First-principles data

Compound; System; Method; Remark; Lowest-formation-energy charge state with the Fermi level at the valence band edge of 4H-SiC [e]; Thermodynamically stable charge state with the Fermi level at the 4H-SiC CBM [e]
(V_O + F) complex near the SiO₂/4H-SiC interface, polar faces; 3.1 Å into the amorphous SiO₂ from interface 1, the Si face (0001) of 4H-SiC against SiO₂; HISS; "one site in one model; shallow levels aren't counted"; 1; -1
carbon interstitial (C_i) in the vicinity of the Al₂O₃–4H-SiC(0001) interface; 1.0 Å into the amorphous Al2O3 from interface 1, the Si face, (0001), of 4H-SiC against Al2O3, bonded to 1 O + 1 Si at charge +2, bonded to 1 Al + 1 H + 1 O + 1 Si at charge -2; TASK; "one site in one model; shallow levels aren't counted; includes a wider rearrangement of the stack; the defect moves or rebonds away from this site"; 2; -2